Simulation summary

reaction Mo(CO)₆* + O* → Mo(CO)₅* + CO₂* on Mo(321) precovered with 10.8 O per nm², 1.67 nm² of surface per periodic cell by harmonic transition-state theory on optB88-vdW//rev-vdW-DF2 (remark: the same calculation in rev-vdW-DF2 missed its lab check on clean surfaces' barriers; an adsorbed state may be short-lived; the barrier may be too high, as the path starts above the reactants' lowest state; may be too fast, as any rise to the separated fragments isn't counted) => base-10 logarithm of the per-site forward rate constant in s⁻¹ at 200 °C and unit coverages -30.8, base-10 logarithm of the per-site forward rate constant in s⁻¹ at 300 °C and unit coverages -23.5, base-10 logarithm of the per-site forward rate constant in s⁻¹ at 400 °C and unit coverages -18.3
reaction Rh(C2H4)2(Cp)* → Rh(C2H4)2* + (Cp)* on Rh(211) precovered with 1.7 (Cp) per nm², 1.78 nm² of surface per periodic cell by harmonic transition-state theory on optB88-vdW//rev-vdW-DF2 (remark: the same calculation in rev-vdW-DF2 missed its lab check on clean surfaces' barriers; the layer rearranges into a higher form than its reference, and a lower one may exist; an adsorbate's ring lies on the surface, and has nearly left its metal; an adsorbed state may be short-lived; the saddle has no imaginary mode on a rigid slab; the search may have missed a lower arrangement of the layer; the saddle is mainly another motion than the bond's breaking; may be too fast, as any rise to the separated fragments isn't counted) => base-10 logarithm of the forward reaction rate constant in s⁻¹ at 200 °C 11.4, base-10 logarithm of the forward reaction rate constant in s⁻¹ at 300 °C 11.7, base-10 logarithm of the forward reaction rate constant in s⁻¹ at 400 °C 11.9
elementary step CF₃C(O)O* + * → CF₃CO* + O* on Ir(100) by harmonic transition-state theory on rev-vdW-DF2 (remark: this method missed its lab check on barriers) => base-10 logarithm of the forward reaction rate constant in s⁻¹ at 200 °C 7.3, base-10 logarithm of the forward reaction rate constant in s⁻¹ at 300 °C 8.1, base-10 logarithm of the forward reaction rate constant in s⁻¹ at 400 °C 8.8, log10 of the reverse reaction rate per site in s⁻¹ at unit coverages and 300 °C 6.6
dissociation of adsorbed CH₃CH₂OH into CH₃CH₂O* and H* on Ru(0001) bearing 2.9 trimethylenemethane per nm², 1.02 nm² cell, tmm: trimethylenemethane by harmonic transition-state theory on r2SCAN+rVV10//rev-vdW-DF2 (remark: the same calculation in rev-vdW-DF2 missed its lab check on clean surfaces' barriers) => base-10 logarithm of the forward reaction rate constant in s⁻¹ at 200 °C 6.6, base-10 logarithm of the forward reaction rate constant in s⁻¹ at 300 °C 7.4, base-10 logarithm of the forward reaction rate constant in s⁻¹ at 400 °C 8.0, log10 of the reverse reaction rate per site in s⁻¹ at unit coverages and 300 °C 3.0, log10 of the reactive sticking probability at 300 °C, assuming no blocking by the layer -5.2